Simulation summary

| crystal | functional | mean density of states in a window of roughly ±0.4 eV centred on EF [states/eV per atom] |
|---|---|---|
| hcp hafnium | WC | 0.870 |